First-principles data

Within RPBE//rev-vdW-DF2, CHCO* on CH<sub>3</sub>C-precovered Rh(111), 6.0 CH<sub>3</sub>C nm⁻² (surface cell area 1.01 nm²) (remark: the same calculation in rev-vdW-DF2 missed its lab check on clean surfaces) is found to have a ΔE<sub>form</sub> with CH<sub>4</sub>, H<sub>2</sub>O and H<sub>2</sub> gases as the energy reference of 3.64 eV and a ΔE<sub>ads</sub> relative to the clean surface (positive = weaker adsorption) of 0.39 eV.
Al(CH<sub>3</sub>CH(CH<sub>2</sub>)CH<sub>3</sub>)F* on Al-terminated RuAl(100) was studied in RPBE//rev-vdW-DF2 (remark: the same calculation in rev-vdW-DF2 missed its lab check), where its formation energy w.r.t. Al(s) + CH<sub>4</sub>(g) + HF(g) + H<sub>2</sub>(g) equals 1.52 eV.
N on O's site in amorphous In-Ga oxide (In:Ga = 3:1) (at an O site originally bonded to Ga at 2.01 Å, In at 2.07 Å, In at 2.08 Å, In at 2.28 Å, Fermi level at the conduction band minimum, against ½N2 and ½O2) was studied in HISS (remark: a learned potential made the glass; not checked against measurements, and a related check on crystals missed; a single hole may be bound too weakly; one site in one model), where its formation energy at charge 0 equals 4.95 eV.
F_i defect in amorphous In-Ga-Zn oxide, cation ratio In:Ga:Zn = 2:1:1 (at a site where it rests at charge -1 as a fluoride ion, with F bonded to In at 2.17 Å, Zn at 2.46 Å, In at 2.48 Å, In at 2.56 Å, Fermi level at the conduction band minimum, against ½F2) was studied in r2SCAN meta-GGA (remark: a learned potential made the glass; not checked against measurements; one site in one model), where its formation energy at charge -1 equals -3.12 eV.
Within RPBE//rev-vdW-DF2, Ru(PF<sub>3</sub>)* on CO-precovered Ru(0001), 5.9 CO nm⁻² (surface cell area 1.02 nm²) (remark: the same calculation in rev-vdW-DF2 missed its lab check on clean surfaces) is found to have a formation energy w.r.t. Ru(s) + HF(g) + PH<sub>3</sub>(g) + H<sub>2</sub>(g) of -0.23 eV.
the Ir adatom on H-precovered Ir(211) (5.5 H/nm²) (surface cell area 1.09 nm²) was studied in RPBE//rev-vdW-DF2 (remark: the same calculation in rev-vdW-DF2 missed its lab check on clean surfaces), where its formation energy against Ir(s) equals 1.03 eV and its ΔE<sub>ads</sub> relative to the clean surface (positive = weaker adsorption) equals 0.56 eV.
one added water molecule (whole or as two hydroxyls) in amorphous In-Zn oxide (In:Zn = 1:3) (at a site beside a void where it rests at charge 0 as two hydroxyls, with O bonded to Zn at 1.96 Å, Zn at 2.08 Å, Zn at 2.48 Å, and O bonded to Zn at 2.07 Å, In at 2.16 Å, Zn at 2.37 Å, Fermi level at the conduction band minimum, against water vapour) was studied in HISS (remark: a learned potential made the glass; not checked against measurements, and a related check on crystals missed; without dispersion; one site in one model), where its formation energy at charge 0 equals -1.09 eV.
Within RPBE//rev-vdW-DF2, CH<sub>3</sub>C(C)CH on the (110) surface of molybdenum (remark: the same calculation in rev-vdW-DF2 missed its lab check) is found to have a reaction energy of formation from gaseous CH<sub>4</sub> and gaseous H<sub>2</sub> of 3.79 eV.
oxygen vacancy near the interface of silicon (110) with SiO<sub>2</sub> (4.7 Å inside amorphous SiO<sub>2</sub> from interface 2, site with 2 bonds to Si, E<sub>F</sub> set at E<sub>V</sub> of Si, exchange with O<sub>2</sub> molecules) was studied in r2SCAN meta-GGA (remark: one site in one model; not checked against measurements), where its formation energy of the defect with charge q = +2 equals 7.65 eV, its formation energy of the defect with charge q = +1 equals 7.87 eV and its formation energy of the defect with charge q = 0 equals 5.24 eV.
CoCp(CO) adsorbed on Si-terminated CoSi2(111) was studied in optB88-vdW//rev-vdW-DF2 (remark: the same calculation in rev-vdW-DF2 missed its lab check), where its formation energy w.r.t. Co(s) + CH<sub>4</sub>(g) + H<sub>2</sub>O(g) + H<sub>2</sub>(g) equals 6.20 eV.
Within rev-vdW-DF2, Co(CH3C(O)CHC(CH2)O)(acac)2 adsorbed on Co/Si-terminated CoSi(100) (acac: acetylacetonate) (remark: this method missed its lab check) is found to have a formation energy w.r.t. Co(s) + CH<sub>4</sub>(g) + H<sub>2</sub>O(g) + H<sub>2</sub>(g) of 12.81 eV.
Within rev-vdW-DF2, CHNH2 adsorbed on Al/Rh-terminated RhAl(110) (remark: this method missed its lab check) is found to have a ΔE<sub>form</sub> with CH<sub>4</sub>, NH<sub>3</sub> and H<sub>2</sub> gases as the energy reference of 1.17 eV.
Within HISS, interstitial C at the interfaces of SiO<sub>2</sub> with both polar surfaces of 4H-SiC (4.5 Å into the amorphous SiO2 from interface 2, the C face, (000-1), of 4H-SiC against SiO2, bonded to 1 O + 1 Si at charge +2, bonded to 1 O + 2 Si at charge -2, Fermi level at the VBM of 4H-SiC, against graphite) (remark: one site in one model; not converged with the cell's size; not checked against measurements) is found to have a formation energy of the defect with charge q = -1 of 7.82 eV.
Within r2SCAN+rVV10//rev-vdW-DF2, cyclo[CH(SiH2)CHCHCHCH] adsorbed on Ru/Si-terminated CsCl-type RuSi(110) (remark: the same calculation in rev-vdW-DF2 missed its lab check) is found to have a ΔE<sub>form</sub> with SiH<sub>4</sub>, CH<sub>4</sub> and H<sub>2</sub> gases as the energy reference of 4.31 eV.
Within HSE06 hybrid DFT, a substitutional fluorine impurity (F_O) in an amorphous oxide of In and Zn in the atomic ratio 1:5 (O site, pre-defect bonds 2.00/2.11 Å to Zn and 2.15/2.21 Å to In, E<sub>F</sub> = E<sub>C</sub>, vs. ½F<sub>2</sub> and ½O<sub>2</sub>) (remark: a learned potential made the glass; not checked against measurements; one site in one model) is found to have a formation energy at charge +1 of -1.53 eV.
Within optB88-vdW//rev-vdW-DF2, AlH adsorbed on θ-CuAl<sub>2</sub>(001) with Al termination (remark: the same calculation in rev-vdW-DF2 missed its lab check) is found to have a ΔE<sub>f</sub> vs. Al(s) and H<sub>2</sub>(g) of -0.14 eV.